First-principles data

## bare W(110), NH3 adsorbed on a full inhibitor layer of aniline (bound by aniline → C6H6N* + ½ H2; 2.0 per nm²), 1.48 nm² cell
transition-state theory on r2SCAN+rVV10 results
remark: this method missed its lab check on layers' densities and losses; the reference surface relaxed to a lower form
Arrhenius activation energy of molecular desorption (250 °C): 0.66 eV
log10 of the prefactor of molecular desorption in s⁻¹ (250 °C): 16.5
log10 of the rate constant of molecular desorption in s⁻¹ (150 °C): 8.7
log10 of the rate constant of molecular desorption in s⁻¹ (250 °C): 10.2
log10 of the rate constant of molecular desorption in s⁻¹ (350 °C): 11.2
log10 of the rate constant of molecular desorption in s⁻¹ (450 °C): 11.9

## NbIr (Pmma), crystal structure from r²SCAN, cell edges b, c, a in order of increasing length
hybrid DFT (HSE06) results
mean Fermi velocity: 6.09 ×10⁵ m/s

## amorphous In-Ga-Zn oxide (In:Ga:Zn = 3:2:1), O atom (bonded to 2 Ga and 1 Zn; 2.49 Å from the defect) at an O vacancy (charge 0; the missing O was bonded to 3 In and 1 Ga; nearest metals In at 1.4 Å, Ga at 2.1 Å, In at 2.3 Å, In at 2.6 Å and Zn at 3.3 Å)
LAK on r2SCAN geometries results
remark: such values missed their lab check; a learned potential made the glass; it may ionize in a larger cell
quadrupole coupling C_Q of ¹⁷O: -3.90 MHz

## polar o-phase of HfO2 (Pca2₁), in-plane cell vectors of the polar phase's (011) plane scaled by +1% biaxial strain, own orientation of lowest energy
r2SCAN+rVV10 results
mean Bader charge of Hf: 2.73 e
mean Bader charge of O: -1.37 e